| Formula | Space group | System | Functional | Remark | Result | expt. |
|---|---|---|---|---|---|---|
| FeKSe<sub>2</sub> | No. 15 | neutral missing iron atom, calculated in a cell of 32 atoms | PBE | - | net spin moment of the cell 2 μB; largest spin moment on one atom 3.011 μB | - |
| ZnMg<sub>5</sub>O<sub>6</sub> (010) surface | No. 65 | 19.0 Å thick layer | LDA | doubtful: it includes the strain energy of another functional's geometry | surface energy 1.2 J/m² | - |
| Hf5ZrC3N3 | Cm | - | MACE-MPA-0 (machine-learned potential) | - | shear modulus (Hill average) 140.8 GPa; Young's modulus (Hill average) 359.4 GPa; highest zone-centre vibration of the computed cell 639.7 cm⁻¹; energy of mixing from Zr2CN and Hf2CN in the C2/m structure -2.664 meV/atom | - |
| BiSbO4 | Cmmm | (010) surface, 3.7 Å film | PBE+D4 | - | calculated band gap 0.7 eV | - |
| 2H-molybdenum(IV) telluride | - | sheet, 3 monolayers | SCAN | - | ionization potential 4.9 eV | MoTe2 (P63/mmc): ionisation energy = 4.9 eV ((0001) face, photoemission) |
| MoW<sub>2</sub>Te<sub>3</sub>Se<sub>3</sub> | - | sheet | PBE | - | calculated band gap 1.3 eV | - |
| ZnCd<sub>3</sub>S<sub>2</sub>Se<sub>2</sub> | No. 8 | - | HSE06@PBE | - | calculated band gap 1.6 eV | - |
| Mo<sub>5</sub>W<sub>3</sub>N<sub>8</sub> | No. 8 | - | r²SCAN | - | density of states within about 0.4 eV of the Fermi level 0.375 states/eV per atom | - |
| LaCl3 | P-3 | S substituting for Cl, 1 in 18 | SevenNet-0 (machine-learned potential) | - | substitution energy 2.4 eV | - |
| Al<sub>4</sub>GaP<sub>4</sub>As | No. 160 | - | PBEsol | - | mean electron effective mass 0.33 electron masses | - |
| BaCdAsF | P4/nmm | (100) surface, 4.4 Å film | r²SCAN | - | ionization potential 3.7 eV | - |
| PdCo<sub>4</sub> | No. 71 | - | MACE-MPA-0 (machine-learned potential) | - | formation energy 0.1 eV per atom | - |
| GaSc<sub>2</sub>N<sub>3</sub> (100) surface | No. 36 | 5.4 Å thick layer | HSE06 | - | ionization potential 3.7 eV | - |
| ZrHf<sub>4</sub>Se<sub>10</sub> | No. 12 | sheet, 1 layer thick | r2SCAN+D3(BJ) | doubtful | mean electron effective mass 0.40 electron masses | - |
| CaF2-type nickel disilicide (111) surface | - | 15.5 Å thick layer | PW91 | - | density of states within about 0.2 eV of the Fermi level 0.322 states/eV per atom | - |
| Ge<sub>7</sub>Si<sub>5</sub> | No. 5 | - | PBEsol | - | bulk modulus 79 GPa | - |
| SnTiSSe<sub>3</sub> | No. 6 | sheet, 2 monolayers | r2SCAN+SOC | - | density of states within about 0.2 eV of the Fermi level 0.200 states/eV per atom | - |
| Nb<sub>2</sub>S<sub>5</sub> (100) surface | No. 5 | 19.5 Å thick layer | HSE06+D3(BJ) | - | electron affinity 5.6 eV | - |
| spinel cadmium dichromium tetraoxide | No. 227 | substitutional gallium on the cadmium site, 1-in-4 replacement | PBEsol | doubtful: the moment doesn't fit the electron count, so bands are partly filled on this k-mesh | net spin moment of the cell 24.16 μB; largest spin moment on one atom 2.850 μB | - |
| rutile titanium(IV) oxide | No. 136 | substitutional antimony on the titanium site, 1-in-8 replacement | PBEsol | doubtful: the moment doesn't fit the electron count, so bands are partly filled on this k-mesh | net spin moment of the cell 0.738 μB; largest spin moment on one atom 0.154 μB | - |
| InAlN2 | I-42d | neutral Al-on-In antisite, 32-atom cell, from the pure elements | LAK | doubtful: it includes the strain energy of another functional's geometry | formation energy -2.4 eV | - |
| CoFeMo<sub>3</sub>CrB<sub>4</sub> | No. 6 | - | PBEsol | - | net magnetic moment 0.2 μB per atom | - |
| ZnMnSe<sub>2</sub> | No. 164 | - | LDA | - | calculated band gap 0.0 eV | - |
| ReMoWNbS<sub>8</sub> | No. 25 | - | LDA | doubtful: it includes the strain energy of another functional's geometry | energy of mixing from W2MoReS8 and Nb2MoReS8 in the Pmm2 structure -13.64 meV/atom | - |